Formula, System, Method, Remark, Result
the reaction MoO(NH3)Cl4* → MoO(HCl)(NH2)Cl3* on Mo/N-terminated β-Mo2N(001), -, harmonic transition-state theory on optB88-vdW//rev-vdW-DF2, the same calculation in rev-vdW-DF2 missed its lab check on barriers; a lower minimum than the products' lies just after the saddle, log₁₀ of the backward rate constant kb (s⁻¹) at 300 °C 10.2
MoF5* → MoF4* + F* on Mo(110) precovered with 23.2 B/nm², surface cell area 1.12 nm², harmonic transition-state theory on rev-vdW-DF2, this method missed its lab check on clean surfaces' barriers; an adsorbed state may be short-lived; a ligand has nearly left the adsorbed molecule; the saddle has no imaginary mode on a rigid slab, "common logarithm of the rate constant of the back reaction in s⁻¹ per site, at 300 °C and unit coverages 0.5"
reaction Ru(acac)2(CO)2* → Ru(CH3C(O)CC(CH3)O)(acac)(CO)2* + H* on Al-terminated RuAl(100), acac: acetylacetonate, harmonic transition-state theory on r2SCAN+rVV10//rev-vdW-DF2, the same calculation in rev-vdW-DF2 missed its lab check on barriers; a bond is so stretched that an adsorbate may be little more than its pieces, "common logarithm of the rate constant of the back reaction in s⁻¹ per site, at 300 °C and unit coverages -3.7"
reaction AlH2(Cp)* → AlH2* + (Cp)* on Al-terminated γ-TiAl(110), -, harmonic transition-state theory on r2SCAN+rVV10//rev-vdW-DF2, the same calculation in rev-vdW-DF2 missed its lab check on barriers; the slab's lower magnetic state isn't used, "common logarithm of the rate constant of the back reaction in s⁻¹ per site, at 300 °C and unit coverages 10.0; log10 γ at 300 °C, γ = reaction probability per gas-surface collision 0.0"
reaction Ru(PhEt)(chd)* + O* → Ru(PhEt)* + cyclo[CH(O)CH2CH2CHCHCH]* on Ru(10-15), "PhEt: ethylbenzene, chd: 1,3-cyclohexadiene", harmonic transition-state theory on r2SCAN+rVV10//rev-vdW-DF2, "the same calculation in rev-vdW-DF2 missed its lab check on barriers; the barrier may be far too high, as the path may not begin at the reactant's lowest pose; the path may not begin at the reactant's pose; DFT didn't follow the whole path", "common logarithm of the rate constant of the back reaction in s⁻¹ per site, at 300 °C and unit coverages -13.1"
surface reaction hfac(ads) + N2H4(ads) → Hhfac(ads) + NH2NH(ads) on Rh(211), "Hhfac: hexafluoroacetylacetone (enol), hfac: hexafluoroacetylacetonate", harmonic transition-state theory on rev-vdW-DF2, this method missed its lab check on barriers, "common logarithm of the rate constant of the back reaction in s⁻¹ per site, at 300 °C and unit coverages 8.5"
dissociation of adsorbed HfHCl into adsorbed HfCl and H on the Hf/N-terminated HfN(100) surface, -, harmonic transition-state theory on RPBE//rev-vdW-DF2, the program warned about an electronic state, "common logarithm of the rate constant of the back reaction in s⁻¹ per site, at 300 °C and unit coverages 8.8"
reaction dmap* → CH3N(CH3)CH2CH(CH2)O* + H* on Al-terminated θ-CuAl2(001), dmap: 1-dimethylamino-2-propoxide, harmonic transition-state theory on rev-vdW-DF2, this method missed its lab check on barriers; the surface itself rearranges, "common logarithm of the rate constant of the back reaction in s⁻¹ per site, at 300 °C and unit coverages 1.9"
the reaction MoF5* + SiI3* → MoF4* + SiFI3* on Si-terminated Mo3Si(110), -, harmonic transition-state theory on rev-vdW-DF2, this method missed its lab check on barriers; a bond is so stretched that an adsorbate may be little more than its pieces, "common logarithm of the rate constant of the back reaction in s⁻¹ per site, at 300 °C and unit coverages -5.2"
the reaction cyclo[CH(SiCl3)CHCHCHCH]* → (Cp)* + SiCl3* on Si-terminated tetragonal MoSi2(112), -, harmonic transition-state theory on RPBE//rev-vdW-DF2, the surface itself rearranges; the saddle is mainly another motion than the bond's breaking, "common logarithm of the rate constant of the back reaction in s⁻¹ per site, at 300 °C and unit coverages -2.4"
"NiF2* -> NiF* + F* on δ-Ni2Si(100) with Ni termination, in the b < a < c setting", -, harmonic transition-state theory on r2SCAN+rVV10//rev-vdW-DF2, "the same calculation in rev-vdW-DF2 missed its lab check on barriers; may include the slab's own magnetism; no saddle, as the path falls straight to the products", "common logarithm of the rate constant of the back reaction in s⁻¹ per site, at 300 °C and unit coverages 8.0"
elementary step NbBr4* + * → NbBr3* + Br* on NbSi2(10-12) with Si termination, -, harmonic transition-state theory on r2SCAN+rVV10//rev-vdW-DF2, the same calculation in rev-vdW-DF2 missed its lab check on barriers; the surface itself rearranges, "common logarithm of the rate constant of the back reaction in s⁻¹ per site, at 300 °C and unit coverages 4.3"
dissociation step *SiH(CH3)3 → *SiH(CH3)2 + *CH3 on the (110) facet of W, -, harmonic transition-state theory on RPBE//rev-vdW-DF2, "the path may rise further; it probably has a faster way to split; only an estimate, as no saddle converged; a reactant or product has no intact minimum", "common logarithm of the rate constant of the back reaction in s⁻¹ per site, at 300 °C and unit coverages 5.2"
reaction Hacac* → acac* + H* on Ru/Si-terminated CsCl-type RuSi(110), "Hacac: acetylacetone (enol), acac: acetylacetonate", harmonic transition-state theory on RPBE//rev-vdW-DF2, -, "common logarithm of the rate constant of the back reaction in s⁻¹ per site, at 300 °C and unit coverages 8.3; log10 γ at 300 °C, γ = reaction probability per gas-surface collision -14.6"
reaction AlH2(acac)* → AlH(acac)* + H* on Al/Co-terminated CoAl(110), acac: acetylacetonate, harmonic transition-state theory on rev-vdW-DF2, this method missed its lab check on barriers, "common logarithm of the rate constant of the back reaction in s⁻¹ per site, at 300 °C and unit coverages 11.9; log10 γ at 300 °C, γ = reaction probability per gas-surface collision 0.0"
the reaction TaHCl4* + H* → TaCl4* + H2* on Al-terminated Al3Ta(110), -, harmonic transition-state theory on r2SCAN+rVV10//rev-vdW-DF2, the same calculation in rev-vdW-DF2 missed its lab check on barriers; the program warned about an electronic state, "common logarithm of the rate constant of the back reaction in s⁻¹ per site, at 300 °C and unit coverages -1.4"
CH3NH(ads) → CH3(ads) + NH(ads) on C54-phase TiSi2(111) with Si termination, -, harmonic transition-state theory on r2SCAN+rVV10//rev-vdW-DF2, the same calculation in rev-vdW-DF2 missed its lab check on barriers; a lower minimum than the products' lies just after the saddle, "common logarithm of the rate constant of the back reaction in s⁻¹ per site, at 300 °C and unit coverages -6.5"
dissociation of adsorbed Ni(CH2CHCH2) into adsorbed Ni(CH2CHCH) and H on Al(CH3)-precovered Al/Ni-terminated NiAl(110) (6.4 Al(CH3)/nm²), surface cell area 0.94 nm², harmonic transition-state theory on r2SCAN+rVV10//rev-vdW-DF2, "the same calculation in rev-vdW-DF2 missed its lab check on clean surfaces' barriers; the layer rearranges into a higher form than its reference, and a lower one may exist; an adsorbed state may be short-lived", "common logarithm of the rate constant of the back reaction in s⁻¹ per site, at 300 °C and unit coverages 12.5"
the reaction Ta(NH2)Cl4* → Ta(HCl)(NH)Cl3* on N-terminated ε-TaN(10-11), -, harmonic transition-state theory on RPBE//rev-vdW-DF2, "the barrier may be far too high, as the path may not begin at the reactant's lowest pose", log₁₀ of the backward rate constant kb (s⁻¹) at 300 °C 9.8
dissociation of adsorbed WO2Cl into WOCl* and O* on Si-terminated t-WSi2(112) (tetragonal), -, harmonic transition-state theory on optB88-vdW//rev-vdW-DF2, the same calculation in rev-vdW-DF2 missed its lab check on barriers; the surface itself rearranges; the saddle has no imaginary mode on a rigid slab, "common logarithm of the rate constant of the back reaction in s⁻¹ per site, at 300 °C and unit coverages 3.4"
reaction Al(Me-amd)(CH3)2* → Al(CH3)2* + Me-amd* on Cu(111), "Me-amd: N,N'-dimethylacetamidinate", harmonic transition-state theory on RPBE//rev-vdW-DF2, -, "common logarithm of the rate constant of the back reaction in s⁻¹ per site, at 300 °C and unit coverages 9.9; log10 γ at 300 °C, γ = reaction probability per gas-surface collision -18.7"
dissociation of adsorbed SiCl2F2 into adsorbed SiClF2 and Cl on the Co/Si-terminated CoSi(100) surface, -, harmonic transition-state theory on optB88-vdW//rev-vdW-DF2, the same calculation in rev-vdW-DF2 missed its lab check on barriers; DFT didn't follow the whole path, "common logarithm of the rate constant of the back reaction in s⁻¹ per site, at 300 °C and unit coverages -0.2; log10 γ at 300 °C, γ = reaction probability per gas-surface collision -2.6"
cleavage of one O atom from adsorbed CH3CCHC(CH2)O to form CH3CCHCCH2* and O* on the Sc/Si termination of ScSi(010) (axes chosen so that c < a < b), -, harmonic transition-state theory on RPBE//rev-vdW-DF2, the program warned about an electronic state, "common logarithm of the rate constant of the back reaction in s⁻¹ per site, at 300 °C and unit coverages 0.4"
reaction Ir(CH2CHCH2)(CO)3* + O* → Ir(CH2CHCH2)(CO)2* + CO2* on the Ir(111) surface, -, harmonic transition-state theory on optB88-vdW//rev-vdW-DF2, "the same calculation in rev-vdW-DF2 missed its lab check on barriers; a lower path, on which other bonds change too, may exist; only an estimate, as no saddle converged; further bonds break past the saddle", "common logarithm of the rate constant of the back reaction in s⁻¹ per site, at 300 °C and unit coverages 0.0"
the reaction Al(C2H5)3* + RhF6* → Al(C2H5)3F* + RhF5* on Al/Rh-terminated RhAl(110), -, harmonic transition-state theory on RPBE//rev-vdW-DF2, a bond is so stretched that an adsorbate may be little more than its pieces; the saddle is mainly another motion than the bond's breaking; further bonds break past the saddle, "common logarithm of the rate constant of the back reaction in s⁻¹ per site, at 300 °C and unit coverages -16.1"
reaction Al(CH3CH(CH3)O)(CH3)2* → Al(CH3CH(CH3)O)(CH3)* + CH3* on Al-terminated Al3Ti(110), -, harmonic transition-state theory on optB88-vdW//rev-vdW-DF2, "the same calculation in rev-vdW-DF2 missed its lab check on barriers; no saddle, as the path falls straight to the products; a reactant or product has no intact minimum", "common logarithm of the rate constant of the back reaction in s⁻¹ per site, at 300 °C and unit coverages 11.2"